Calculated properties

rhombohedral Ca₃GeN₃ (No. 148), 600 K by r²SCAN -> heat-carrier mean free path (median) 21 nm, median speed of heat-carrying phonons 3.7 km s⁻¹, median lifetime of heat-carrying phonons 5.0 ps
La2ScVO6 (P21/c) by r2SCAN+U -> rms vibrational amplitude of lanthanum along a single axis at T = 298 K 0.072 Å, rms vibrational amplitude of scandium along a single axis at T = 298 K 0.061 Å, rms vibrational amplitude of vanadium along a single axis at T = 298 K 0.057 Å, rms vibrational amplitude of oxygen along a single axis at T = 298 K 0.083 Å
monoclinic O₆Sr₂TaY (No. 14), p-type conduction by r2SCAN+SOC (remark: The holes are so heavy that they may hop rather than move in bands, which the calculation assumes) -> thermopower S with 1e+18 carriers/cm³ at 900 K 910 uV/K, thermopower S with 1e+19 carriers/cm³ at 900 K 712 uV/K, thermopower S with 1e+20 carriers/cm³ at 900 K 514 uV/K, thermopower S with 1e+21 carriers/cm³ at 900 K 316 uV/K
trigonal CN₂O₂Tm₂ (No. 164) by r²SCAN -> 298 K rms displacement ⟨u_c²⟩^(1/2) of thulium atoms 0.066 Å, rms thermal displacement of Tm atoms normal to the c axis at 298 K 0.067 Å, 298 K rms displacement ⟨u_c²⟩^(1/2) of carbon atoms 0.071 Å, rms thermal displacement of C atoms normal to the c axis at 298 K 0.087 Å, 298 K rms displacement ⟨u_c²⟩^(1/2) of oxygen atoms 0.076 Å, rms thermal displacement of O atoms normal to the c axis at 298 K 0.076 Å